Calculated properties

| Formula | Symmetry | Case | Functional | Shortest distance between silicon and a neighbouring atom [angstrom] |
|---|---|---|---|---|
| GeSi7 | Cm | started as Cm | GGA-PBEsol | 2.346 |
| moganite (SiO2) | C2/c | - | GGA-PBEsol | 1.629 |
| Ge$_{2}$Si | No. 6 | - | r2SCAN meta-GGA | 2.354 |
| CSi | No. 8 | - | GGA-PBE | 1.858 |